First-principles data

Compound	Space group	System	Functional	Result
body-centered tetragonal Ga	-	-	PBEsol	density of states within about 0.2 eV of the Fermi level 0.353 states/eV per atom; mean Fermi velocity 17.31 10⁵ m/s
(010)-oriented monoclinic Ba₄Sr₃Ca₂ surface	C2/m, no. 12	slab thickness = 10.0 Å	r2SCAN	density of states within about 0.2 eV of the Fermi level 1.479 states/eV per atom